transition-state theory on r²SCAN+rVV10 with PBEsol's prefactor predicts that a lone Ni adatom on 1.5% biaxially compressed Rh(111) (remark: not checked against measurements; functionals disagree on its spin; the slab's magnetism may be an artefact) has a jump rate per path along the easiest diffusion direction at 25 °C of 1.8e+09 s⁻¹, a jump rate per path along the easiest diffusion direction at 100 °C of 7.7e+09 s⁻¹, a jump rate per path along the easiest diffusion direction at 250 °C of 4e+10 s⁻¹ and a jump rate per path along the easiest diffusion direction at 400 °C of 1e+11 s⁻¹.
transition-state theory on RPBE with r²SCAN+rVV10's prefactor predicts that a single Co atom adsorbed on a pseudomorphic Pt bilayer on Ru(0001) (remark: not checked against measurements; the adatom is metastable, as it's lower once it enters or rearranges the surface; the added element's arrangement is assumed; only a scale, as the barrier is under 3 kT) has a jump rate per path along the easiest diffusion direction at 400 °C of 1.3e+11 s⁻¹.